Calculated properties

When monocalcium aluminate (P2₁, no. 4) is calculated with DFT-r2SCAN, the hole self-trapping energy is 1.066 eV and the STH level depth is 2.56 eV.